{"compound": "Si4O5N2 (amorphous)", "system": "reaction Si-O + HBr → Si-Br + H-O of one molecule with one Si-O bond, at one 1.62 Å bond picked for a low transition state, with the attacked Si bonded to 2 O and 2 N, and the leaving O to 2 Si at an angle of 132° to the bond", "method": "transition-state theory on r2SCAN+rVV10", "remark": "not checked against measurements; a learned potential made the glass; the attacked bond doesn't fully break; no tunnelling or back reaction", "log10(A/s⁻¹) at 900 °C (ZPE term included in A)": 11.7}
{"compound": "prereaction adduct in the vapor-phase silylation SnCl2 + SiH2Cl2 → Sn(SiHCl2)Cl + HCl", "system": "singlet", "method": "ωB97M-V//ωB97X-D3(BJ)", "remark": "not checked against measurements", "enthalpy relative to the separated reactants at 298 K [kJ mol⁻¹]": -28.5}
{"compound": "non-crystalline In-Ga oxide of metal composition In:Ga = 3:1", "system": "O atom (bonded to 4 In; 3.74 Å from the defect) at an O vacancy (charge 0; the missing O was bonded to 3 In; nearest metals In at 1.6 Å, In at 2.2 Å, In at 2.6 Å, In at 2.8 Å and Ga at 3.0 Å)", "method": "r2SCAN", "remark": "such values missed their lab check; a learned potential made the glass", "C_Q (e²qQ/h) of ¹⁷O [MHz]": 2.49, "EFG asymmetry parameter η": 0.08}
{"compound": "Ag", "space_group": "Fm-3m", "system": "vacancy-mediated copper diffusion, on Ag's site, paired with a vacancy of Ag", "method": "optB86b-vdW on r2SCAN geometries", "remark": "not checked against measurements", "migration barrier in all three dimensions [eV]": 0.64, "peak energy of the highest impurity–vacancy exchange step, measured from the most strongly bound impurity–vacancy pair [eV]": 0.64, "binding energy of the solute–vacancy pair (positive values mean binding) [eV]": 0.01}